First-principles data

## ZnAl2Se4 (I-42m), (101) surface, 9.7 Å film
vdW-DF2 results
ionization potential (IP): 6.2 eV